DFT results

| Crystal | System | Functional | Mean length of the O-Cu bonds to the surface [Å] | Mean Bader charge of a molecule's largest adsorbed fragment [e] | Change in the cell's dipole moment from the uninhibited surface (positive if its positive end points outward) [e Å] |
|---|---|---|---|---|---|
| Cu (111), bare | full inhibitor layer of octylphosphonic acid (bound by OctPO3H2 → PC8H18O3* + ½ H2), supercell area 1.48 nm², surface density 5.4 molecules per nm² | r2SCAN+rVV10 | 2.08 | -0.68 | 0.98 |